Simulation summary

At the DFT-r2SCAN level, Al2AsCuSe2 [No. 119] shows an ab-plane effective electron mass of 0.20 m0 and an electron effective mass m_e* along the c direction of 0.39 m0. At the r2SCAN+U+rVV10 level, C4H6K2MoO11 [No. 4] shows a mean Bader charge on potassium atoms of 0.90 e, a mean Bader charge on molybdenum atoms of 2.77 e, a mean Bader charge on hydrogen atoms of 0.35 e, a mean Bader charge on carbon atoms of 0.99 e and a mean Bader charge on oxygen atoms of -0.96 e. According to DFT-r2SCAN, AlCRu2Y [No. 63] has a C_abs/V of a small sphere in water (400–700 nm) of 16 μm²/μm³ and a C_abs/V of a small sphere in water (700–1350 nm) of 6.7 μm²/μm³. At the DFT-r2SCAN level, the 193Ir Mössbauer spectrum of AuBa4Ir [No. 140] shows a δ(Ir) relative to metallic Ir of 2.37 mm/s. According to DFT-r2SCAN, C3Ge2N3Ti8 [No. 164] has a zz component of the Ge electric-field-gradient tensor in its principal axis system of -20.6 ×10²¹ V/m², an asymmetry parameter of the electric field gradient at Ge of 0.00, a Ge quadrupolar coupling constant C_Q (absolute value) of 97.4 MHz and a highest NQR transition frequency for Ge of 16.2 MHz. At the DFT-r2SCAN level, Ca2LaNi [No. 38] shows a mean Bader charge on lanthanum atoms of 0.78 e and a mean Bader charge on nickel atoms of -1.83 e. At the DFT-r2SCAN level, CdCoDy4 [No. 216] shows a K_0 of 61 GPa. At the DFT-r2SCAN level, ScCuAl2 [Cmcm] shows a Sc 3d projected DOS at the Fermi level (states/eV per Sc atom) of 0.96, a Cu 3d projected DOS at the Fermi level (states/eV per Cu atom) of 0.11 and an Al 3p projected DOS at the Fermi level (states/eV per Al atom) of 0.24.